First-principles data

[r2SCAN on HSE06 geometries] zincblende GaAs, defect pair of a substitutional N impurity at the As site and a substitutional Si impurity at the Ga site, charge 0, spin 1/2, about Cs symmetry (remark: this charge is never the stable one; probably depends on the cell's size): net spin magnetization summed over all As sites = 0.38 electrons, net spin magnetization summed over all Ga sites = 0.45 electrons, net spin magnetization summed over all N sites = 0.07 electrons, net spin magnetization summed over all Si sites = 0.10 electrons